AlZr2C [R-3m] / r²SCAN / cell volume per atom: 17.3 A^3/atom